Simulation summary

- CsCaN$_{3}$O$_{6}$ [R3, rhombohedral], neutral missing Ca atom, supercell of 44 atoms: PBEsol total spin magnetic moment of the cell 2 μ_B, largest local spin magnetic moment μ$_{spin}$ 0.123 μ_B
- ScSbO4 [I41md], neutral Sc-on-Sb antisite, 24-atom cell: PBEsol (remark: doubtful: the moment doesn't fit the electron count, so bands are partly filled on this k-mesh) total spin magnetic moment of the cell 1.716 μ_B, largest local spin magnetic moment μ$_{spin}$ 0.374 μ_B
- K$_{2}$AcLaS$_{4}$ [P2/m, monoclinic], substitutional Zr on the La site, 1 out of 4: MS-PBEl total spin magnetic moment of the cell 1.002 μ_B, largest local spin magnetic moment μ$_{spin}$ 0.534 μ_B
- orthorhombic silicon(IV) sulfide, substitutional Cu on the Si site, 1 out of 12: LDA total spin magnetic moment of the cell 1.002 μ_B, largest local spin magnetic moment μ$_{spin}$ 0.184 μ_B
- BaTl$_{2}$Cr$_{2}$O$_{8}$ [R$\bar{3}$m, rhombohedral], neutral missing Tl atom, supercell of 26 atoms: OFR2 (remark: doubtful) total spin magnetic moment of the cell 0.123 μ_B, largest local spin magnetic moment μ$_{spin}$ 0.038 μ_B
- trilead tetraoxide [Pbam, orthorhombic], substitutional Cu on the Pb site (site 2 of 2), 1 out of 12: r2SCAN+rVV10 total spin magnetic moment of the cell 1 μ_B, largest local spin magnetic moment μ$_{spin}$ 0.618 μ_B
- orthorhombic germanium(II) selenide, substitutional Rh on the Ge site, 1 out of 16: MVS total spin magnetic moment of the cell 0.991 μ_B, largest local spin magnetic moment μ$_{spin}$ 0.616 μ_B
- carborundum [P3m1, trigonal], substitutional Co on the Si site (site 4 of 5), 1 out of 20: HSE06 total spin magnetic moment of the cell 1 μ_B, largest local spin magnetic moment μ$_{spin}$ 1.688 μ_B
- YVO4 [I41/amd], Ca substituting for V, 1 in 6: BEEF-vdW total spin magnetic moment of the cell 1 μ_B, largest local spin magnetic moment μ$_{spin}$ 0.594 μ_B
- BeCdSe$_{2}$ [Pna2$_{1}$, orthorhombic], substitutional Bi on the Se site (site 1 of 2), 1 out of 16: MS-PBEl total spin magnetic moment of the cell 0.999 μ_B, largest local spin magnetic moment μ$_{spin}$ 0.279 μ_B
- TiSi2-type RuAl$_{2}$, substitutional Co on the Al site, 1 out of 16: PBEsol+SOC (remark: doubtful: the moment doesn't fit the electron count, so bands are partly filled on this k-mesh) total spin magnetic moment of the cell 2.783 μ_B, largest local spin magnetic moment μ$_{spin}$ 1.663 μ_B, maximum absolute local orbital moment 0.143 μ_B
- beta-bismuth orthotantalate, substitutional Hf on the Ta site (site 2 of 2), 1 out of 4: BLYP total spin magnetic moment of the cell 0.925 μ_B, largest local spin magnetic moment μ$_{spin}$ 0.195 μ_B
- GaAl$_{2}$As$_{3}$ [P6$_{3}$mc, hexagonal], substitutional Si on the As site (next to 4 Al), 1 out of 24: r2SCAN (remark: doubtful: the moment doesn't fit the electron count, so bands are partly filled on this k-mesh) total spin magnetic moment of the cell 0.556 μ_B, largest local spin magnetic moment μ$_{spin}$ 0.118 μ_B
- Nb$_{2}$WReSe$_{8}$ [Pmm2, orthorhombic], substitutional In on the Re site, 1 out of 4: r2SCAN (remark: doubtful) total spin magnetic moment of the cell 6.966 μ_B
- zircon (ZrSiO$_{4}$), substitutional Ni on the Zr site, 1 out of 6: BEEF-vdW total spin magnetic moment of the cell 3.999 μ_B, largest local spin magnetic moment μ$_{spin}$ 1.846 μ_B
- LiMgBN2 [I-4m2], neutral Mg vacancy, 45-atom cell: r2SCAN total spin magnetic moment of the cell 2 μ_B, largest local spin magnetic moment μ$_{spin}$ 0.152 μ_B
- InGa3TeS3 [P3m1], Zn substituting for Ga (site 1 of 3), 1 in 12: r2SCAN+rVV10 (remark: doubtful) total spin magnetic moment of the cell 0.313 μ_B, largest local spin magnetic moment μ$_{spin}$ 0.028 μ_B
- BaCuSb [P6$_{3}$/mmc, hexagonal], substitutional Sn on the Sb site, 1 out of 8: r2SCAN+rVV10 (remark: doubtful) total spin magnetic moment of the cell 0.333 μ_B, largest local spin magnetic moment μ$_{spin}$ 0.036 μ_B
- InGeS$_{3}$, substitutional Zn on the In site in a sheet, 1 out of 8: r2SCAN+D3(BJ)-ATM total spin magnetic moment of the cell 1 μ_B, largest local spin magnetic moment μ$_{spin}$ 0.043 μ_B
- indium(II) telluride [C2/m, monoclinic], neutral missing In atom (site 1 of 3), supercell of 36 atoms: TASK (remark: doubtful) total spin magnetic moment of the cell 0.500 μ_B, largest local spin magnetic moment μ$_{spin}$ 0.070 μ_B
- stannite Cu$_{2}$CdSiTe$_{4}$, substitutional Ga on the Cd site, 1 out of 4: PBEsol (remark: doubtful) total spin magnetic moment of the cell 0.249 μ_B, largest local spin magnetic moment μ$_{spin}$ 0.037 μ_B
- epsilon-InSe [P-6m2], Zr substituting for In (site 1 of 2), 1 in 16: rVV10 (remark: doubtful: the moment doesn't fit the electron count, so bands are partly filled on this k-mesh) total spin magnetic moment of the cell 0.778 μ_B, largest local spin magnetic moment μ$_{spin}$ 0.263 μ_B
- Zn3Ga2Se6 [R3], neutral Ga vacancy (site 2 of 2), 44-atom cell: PBEsol (remark: doubtful: the moment doesn't fit the electron count, so bands are partly filled on this k-mesh) total spin magnetic moment of the cell 1.255 μ_B, largest local spin magnetic moment μ$_{spin}$ 0.210 μ_B
- SnGeO$_{2}$ [P4/nmm, tetragonal], substitutional In on the Sn site, 1 out of 8: r2SCAN+rVV10 total spin magnetic moment of the cell 0.925 μ_B, largest local spin magnetic moment μ$_{spin}$ 0.100 μ_B